Calculations on a Ga atom (bonded to 4 O; 3.75 Å from the defect) at an O vacancy (charge +2; the missing O was bonded to 2 In and 1 Ga; nearest metals Ga at 2.0 Å, In at 2.1 Å, In at 2.5 Å, In at 3.0 Å and In at 3.2 Å) in amorphous InGaO_x (In/Ga = 1/2) with r2SCAN (remark: not checked against measurements; a learned potential made the glass; without the cell's charged background, about 0.2 eV higher per unit of positive charge; with the core hole its sign may differ) yield a Ga 1s BE shift (initial state only) vs. mean Ga BE of the defect-free film of 0.32 eV and a ΔE_B(Ga 1s, initial state) with respect to the same site in the defect-free cell of 0.13 eV.